Simulation summary

crystal & space group & functional & result \\
\hline
Si4Y5 & Pnma & r2SCAN & average Bader volume of Y 17.3 Å^3; average Bader volume of Si 31.0 Å^3 \\
ordered CdSe0.2S0.8 & R3m & r2SCAN+rVV10 & average Bader volume of Cd 20.9 Å^3; average Bader volume of Se 33.2 Å^3; average Bader volume of S 29.8 Å^3 \\
Cu7Y2Zn3 & P2/m & r2SCAN & average Bader volume of Y 15.6 Å^3; average Bader volume of Cu 14.8 Å^3; average Bader volume of Zn 15.4 Å^3 \\
Ca3Ga3Si & C2/m & r2SCAN & average Bader volume of Ca 15.4 Å^3; average Bader volume of Ga 30.7 Å^3; average Bader volume of Si 26.4 Å^3 \\
Ge4SbTe5 & Immm & r2SCAN+rVV10 & average Bader volume of Ge 20.5 Å^3; average Bader volume of Sb 26.5 Å^3; average Bader volume of Te 32.3 Å^3 \\
Cu4P3Y & P4/nmm & r2SCAN & average Bader volume of Y 14.7 Å^3; average Bader volume of Cu 12.2 Å^3; average Bader volume of P 17.8 Å^3 \\
Cu2PtSr8 & C2/m & r2SCAN+rVV10 & average Bader volume of Sr 40.9 Å^3; average Bader volume of Pt 53.8 Å^3; average Bader volume of Cu 44.0 Å^3 \\
LiSO3F & C2/m & r2SCAN+rVV10 & average Bader volume of Li 3.2 Å^3; average Bader volume of S 3.5 Å^3; average Bader volume of O 17.4 Å^3; average Bader volume of F 14.2 Å^3 \\
Hf3TaAl2C2 & P3m1 & r2SCAN & average Bader volume of Hf 14.0 Å^3; average Bader volume of Ta 15.9 Å^3; average Bader volume of Al 21.7 Å^3; average Bader volume of C 12.8 Å^3 \\
ScHfTa2C4 & P2/m & r2SCAN & average Bader volume of Sc 8.8 Å^3; average Bader volume of Hf 11.0 Å^3; average Bader volume of Ta 10.8 Å^3; average Bader volume of C 13.0 Å^3 \\
As2Ba3P4Sr3 & P-62m & r2SCAN+rVV10 & average Bader volume of Ba 29.8 Å^3; average Bader volume of Sr 21.0 Å^3; average Bader volume of As 40.0 Å^3; average Bader volume of P 36.1 Å^3 \\
C8H10N6O2 & P2_1/c & r2SCAN+rVV10 & average Bader volume of C 7.7 Å^3; average Bader volume of H 5.4 Å^3; average Bader volume of O 17.1 Å^3; average Bader volume of N 13.6 Å^3 \\